atomic F adsorbed on Si-terminated C49-TiSi2(021) (axes a < c < b) by r²SCAN+rVV10//rev-vdW-DF2 (remark: the same calculation in rev-vdW-DF2 missed its lab check) => adsorption energy ΔE_ads (exothermic negative) -5.14 eV, formation energy referenced to gas-phase HF and H2 -1.47 eV
InMe3 adsorbed on amorphous HfO2 with 6.7 OH per nm², not dissociated, surface concentration 0.84E14 cm-2 by RPA+rSE@PBEsol//r²SCAN+rVV10 (remark: not checked against measurements; one small patch, and a learned potential made the glass) => adsorbate binding energy Eb (more negative = stronger binding) -1.14 eV
HfF4 on a Si(100)-(2×1) slab whose dimer atoms each carry one H, not dissociated, surface concentration 0.85E14 cm-2 by rev-vdW-DF2//r²SCAN+rVV10 (remark: not checked against measurements) => adsorbate binding energy Eb (more negative = stronger binding) -0.45 eV
MoO2Cl2 adsorbed on Mo(321) precovered with 7.2 CH3 per nm², 1.11 nm² cell by r²SCAN+rVV10//rev-vdW-DF2 (remark: the same calculation in rev-vdW-DF2 missed its lab check on clean surfaces; the layer rearranges into a higher form than its reference, and a lower one may exist; the search may have missed a lower arrangement of the layer) => adsorption energy ΔE_ads (exothermic negative) -4.23 eV
hexafluorobutadiene adsorbed on a free monolayer of WSe2, coverage 0.66 per nm², intact by r²SCAN+rVV10 (remark: not checked against measurements) => adsorbate binding energy Eb (more negative = stronger binding) -0.41 eV
H2S/α-cristobalite SiO2(101) with 4.9 Si–CH3 nm⁻², not dissociated, surface concentration 0.61E14 cm-2 by rev-vdW-DF2//r²SCAN+rVV10 (remark: not checked against measurements) => adsorbate binding energy Eb (more negative = stronger binding) -0.21 eV
acetylacetone (enol) adsorbed on Si0.5Ge0.5(100)-(2×1), with one Cl on each dimer atom, not dissociated, surface concentration 0.82E14 cm-2 by RPBE-D3//r²SCAN+rVV10 (remark: not checked against measurements; one random arrangement of the alloy) => adsorbate binding energy Eb (more negative = stronger binding) -0.36 eV
CpH adsorbed on Ir(111), with a quarter layer of O in fcc hollows (2×2), not dissociated, surface concentration 0.98E14 cm-2 by rev-vdW-DF2 (remark: not checked against measurements; a bond of the surface opens) => adsorbate binding energy Eb (more negative = stronger binding) -1.68 eV
BuSH adsorbed on TiN(111), with a full layer of O in the places of the next N, not dissociated, surface concentration 1.08E14 cm-2 by rev-vdW-DF2 (remark: not checked against measurements; an idealized termination) => adsorbate binding energy Eb (more negative = stronger binding) -0.54 eV
AlBr3 adsorbed on W(110) by RPBE//rev-vdW-DF2 (remark: the same calculation in rev-vdW-DF2 missed its lab check; a pose with a barely broken bond is lower; some starts fell apart, so it may be short-lived) => adsorption energy ΔE_ads (exothermic negative) -1.51 eV, formation energy E_f with respect to solid aluminum and gaseous HBr and H2 -4.42 eV
AlEt3 adsorbed on hydroxylated anatase TiO2(001), with 4.7 terminal OH per nm², not dissociated, surface concentration 0.78E14 cm-2 by ωB97M-V//r²SCAN+rVV10 (remark: not checked against measurements; the real surface's reconstruction is left out; counts from the monomer, though the vapour can be largely dimers) => adsorbate binding energy Eb (more negative = stronger binding) -1.48 eV
thiophene adsorbed on bare β-Mo2N(001), not dissociated, surface concentration 0.69E14 cm-2 by vdW-DF2 (remark: the same calculation in r2SCAN+rVV10 missed its lab check; the surface is metastable, as it has a lower form) => adsorbate binding energy Eb (more negative = stronger binding) -1.61 eV
SiI3N(CH3)2 on Si-terminated NbSi2(10-12) by rev-vdW-DF2 (remark: this method missed its lab check) => adsorption energy ΔE_ads (exothermic negative) -1.09 eV, formation energy w.r.t. CH4(g), NH3(g), SiH4(g), HI(g) and H2(g) -1.75 eV
PhSH adsorbed on bare α-MoO3(010), coverage 0.77 per nm², intact by rev-vdW-DF2//r²SCAN+rVV10 (remark: not checked against measurements; the gap nearly closes, so it's sensitive to the cell and method) => adsorbate binding energy Eb (more negative = stronger binding) -0.49 eV
CH3CH2CH3 adsorbed on Si-terminated ZrSi2(021) (axes c < a < b) by r²SCAN+rVV10//rev-vdW-DF2 (remark: the same calculation in rev-vdW-DF2 missed its lab check) => adsorption energy ΔE_ads (exothermic negative) -0.31 eV, formation energy referenced to gas-phase CH4 and H2 1.20 eV
PH3 on Rh(211) by optB88-vdW//rev-vdW-DF2 (remark: the same calculation in rev-vdW-DF2 missed its lab check) => adsorption energy ΔE_ads (exothermic negative) -1.71 eV
MgCp2 adsorbed on θ-TaN(0001), with a full layer of NH in the places of the next N, not dissociated, surface concentration 1.12E14 cm-2 by r²SCAN+rVV10 (remark: not checked against measurements; an idealized termination) => adsorbate binding energy Eb (more negative = stronger binding) -0.59 eV
CF2/freestanding 1L-MoS2 with V_S in the top S plane at a concentration of 1 per 16 sites of that plane, not dissociated, surface concentration 0.72E14 cm-2 by RPBE-D3//r²SCAN+rVV10 (remark: not checked against measurements) => adsorbate binding energy Eb (more negative = stronger binding) -1.07 eV
Ga(NMe2)3 adsorbed on hydroxylated wurtzite ZnO(10-10), with 3.0 terminal OH, 3.0 bridging OH and 3.0 H2O per nm², not dissociated, surface concentration 0.75E14 cm-2 by ωB97M-V//r²SCAN+rVV10 (remark: not checked against measurements; counts from the monomer, though the vapour can be largely dimers; at best metastable, as a reacted form is lower in r2SCAN+rVV10; a bond of the surface opens) => adsorbate binding energy Eb (more negative = stronger binding) -1.59 eV
CO2 on Al-terminated Al3Ti(110) by RPBE//rev-vdW-DF2 (remark: the same calculation in rev-vdW-DF2 missed its lab check) => adsorption energy ΔE_ads (exothermic negative) 0.00 eV, formation energy relative to H2O(g), CH4(g) and H2(g) 2.02 eV
CH3CHCHC(CH3)O adsorbed on Al/Sc-terminated Al3Sc(111) by RPBE//rev-vdW-DF2 (remark: the same calculation in rev-vdW-DF2 missed its lab check) => adsorption energy ΔE_ads (exothermic negative) -0.78 eV, formation energy relative to CH4(g), H2O(g) and H2(g) 5.18 eV
O-precovered Ru(0001) (9.8 O per nm²) with adsorbed RuO4, supercell area of 1.02 nm² by rev-vdW-DF2 (remark: this method missed its lab check on clean surfaces) => adsorption energy ΔE_ads (exothermic negative) -2.30 eV
adsorbed CH2NH on the Si-terminated (011) facet of IrSi (axes chosen so that b < a < c) by optB88-vdW//rev-vdW-DF2 (remark: the same calculation in rev-vdW-DF2 missed its lab check) => adsorption energy ΔE_ads (exothermic negative) -1.63 eV, formation energy relative to CH4(g), NH3(g) and H2(g) 0.71 eV
H2S adsorption complex on an isolated two-dimensional WS2 single layer, not dissociated, surface concentration 0.72E14 cm-2 by HSE06-D3//r²SCAN+rVV10 (remark: not checked against measurements) => adsorbate binding energy Eb (more negative = stronger binding) -0.26 eV
ZrCl4 adsorbed on bare Cu(111), coverage 1.14 per nm², intact by rev-vdW-DF2 (remark: the same calculation in r2SCAN+rVV10 missed its lab check) => adsorbate binding energy Eb (more negative = stronger binding) -0.91 eV
CH3/RuAl(110) adsorption system with a bare substrate, not dissociated, surface concentration 1.00E14 cm-2 by RPBE (remark: the same calculation in r2SCAN+rVV10 missed its lab check) => adsorbate binding energy Eb (more negative = stronger binding) -1.60 eV
Ru(acac)3 adsorbed on hydroxylated monoclinic ZrO2(-111), with 4.5 bridging OH per nm², not dissociated, surface concentration 0.56E14 cm-2 by ωB97M-V//r²SCAN+rVV10 (remark: not checked against measurements; partly dissociated, with a bond stretched by over 18%; a bond of the surface opens) => adsorbate binding energy Eb (more negative = stronger binding) -2.14 eV
adsorbed SiCl4 on Ge(110):H with every surface Ge site bearing one H, not dissociated, surface concentration 0.74E14 cm-2 by HSE06-D3//r²SCAN+rVV10 (remark: not checked against measurements) => adsorbate binding energy Eb (more negative = stronger binding) -0.43 eV
SiH(NMe2)3 adsorbed on amorphous InGaZnO4 with 6.9 OH per nm², not dissociated, surface concentration 0.86E14 cm-2 by rev-vdW-DF2//r²SCAN+rVV10 (remark: not checked against measurements; one small patch, and a learned potential made the glass; the surface is metastable, as it has a lower form; at best metastable, as a reacted form is lower in r2SCAN+rVV10) => adsorbate binding energy Eb (more negative = stronger binding) -0.97 eV
SnCl4 adsorbed on fluorinated α-Al2O3(0001), with 15.3 bridging F per nm², coverage 0.73 per nm², intact by RPBE-D3//r²SCAN+rVV10 (remark: not checked against measurements) => adsorbate binding energy Eb (more negative = stronger binding) -0.36 eV
Co(CO)3(NO) adsorbed on Si-terminated CoSi2(111) precovered with 3.6 CO per nm², 1.12 nm² cell by rev-vdW-DF2 (remark: this method missed its lab check on clean surfaces) => adsorption energy ΔE_ads (exothermic negative) -0.44 eV, adsorption energy relative to that on the clean surface (positive = destabilized) -0.05 eV
Hf(NEtMe)4 adsorbed on a free sheet of graphene, not dissociated, surface concentration 0.77E14 cm-2 by r²SCAN+rVV10 (remark: not checked against measurements) => adsorbate binding energy Eb (more negative = stronger binding) -0.83 eV